Computed values

## 4H-SiC (P63mc) with N on 6.25% of the Si sites (3.0×10²¹ cm⁻³), periodic array of neutral dopants, site beside 4 C (quasi-cubic), at the undoped r2SCAN lattice, site symmetry m, no spin-orbit coupling
LAK on r2SCAN geometries results
remark: not checked against measurements; another form is close in energy, and other methods may prefer it
energy shift of the bottom of the conduction band on doping, with the cores of the host atoms lined up: 0.149 eV
spectral weight retained by the conduction band edge: 90 %
N-projected weight of the conduction-band edge: 2.0 %
CB edge exchange splitting (minority spin minus majority spin): 0.029 eV